C in Immm
functional: r2SCAN+rVV10
net spin moment: 0.00 Bohr magnetons per atom